Q: What does PBE0-D3(BJ) give for gaseous BCl2(NiPr2)?
A: The dipole moment is 3.36 D, the HOMO level is -7.40 eV, the computed HOMO–LUMO gap is 7.10 eV, the zero-point correction is 534.7 kJ mol⁻¹, the entropy at 298 K and standard pressure is 454 J/(mol K) and the harmonic frequency of the mode with the highest IR intensity is 1358 cm-1.

Q: What does rev-vdW-DF2 give for gaseous Zn(C14H28N3OS)2 (C14H28N3OS has SMILES CC(C)N(C(=O)N=C([S-])N(C(C)C)C(C)C)C(C)C) (from the crystal with space group P21, 2 formula units per primitive cell)?
A: The dipole moment is 3.37 D, the harmonic frequency of the softest vibrational mode is 11 cm-1, the average length of the Zn–O bonds is 2.002 Å and the average length of the Zn–S bonds is 2.274 Å.

Q: What does scalar-relativistic r2SCAN give for the Rb–Pb pair (neutral atoms, isolated) (lowest electronic state located, positive if the negative end points away from Pb)?
A: The μ(R = 0.35 Å) is -1.96 D, the μ(R = 0.4 Å) is -2.75 D, the μ(R = 0.45 Å) is -0.46 D, the μ(R = 0.5 Å) is -1.01 D, the μ(R = 0.6 Å) is -1.37 D and the μ(R = 0.7 Å) is -5.40 D.

Task: estimate the PBE0-D3(BJ) result for gaseous SnH2(C2H4).
Answer: dipole moment 2.11 D, HOMO level -6.11 eV, computed HOMO–LUMO gap 4.61 eV, zero-point correction 170.7 kJ mol⁻¹, entropy at 298 K and standard pressure 316 J/(mol K) and harmonic frequency of the mode with the highest IR intensity 1741 cm-1

Q: What does scalar-relativistic r2SCAN give for the H–Sn pair (neutral atoms, isolated) (lowest electronic state located, positive if the negative end points away from Sn)?
A: The μ(R = 1.2 Å) is -1.20 D, the μ(R = 1.3 Å) is -0.94 D and the μ(R = 1.4 Å) is -0.67 D.

Q: What does ωB97M-V without VV10//ωB97X-D3(BJ) give for gaseous Sb(OH)3 (name: trihydroxoantimony)?
A: The dipole moment is 1.73 D.

Q: What does ωB97M-V without VV10//ωB97X-D3(BJ) give for gaseous NBr (name: nitrogen monobromide)?
A: The dipole moment is 1.36 D.

Q: What does scalar-relativistic r2SCAN give for the Li–I pair (neutral atoms, isolated) (lowest electronic state located, positive if the negative end points away from I)?
A: The μ(R = 0.35 Å) is -0.95 D, the μ(R = 0.4 Å) is -1.79 D, the μ(R = 0.45 Å) is -2.23 D, the μ(R = 0.5 Å) is 0.30 D, the μ(R = 0.6 Å) is 1.50 D and the μ(R = 0.7 Å) is 1.58 D.